First-principles data

| crystal | functional | remark | result |
|---|---|---|---|
| gas-phase reaction TaBr5 + H2S → TaBr4(SH) + HBr | CCSD(T)//PBE0-D3(BJ) | not checked against measurements; the barrier from the reactants' complex may be much higher | enthalpy of activation at 298 K (one step, relative to separated reactants) 25.1 kJ/mol |
| gas-phase reaction GaCl2(NEt2) → GaCl2(NHEt) + C2H4 | ωB97M(2)//PBE0-D3(BJ) | not checked against measurements | Δ‡H at 298 K (one step) 306.3 kJ/mol |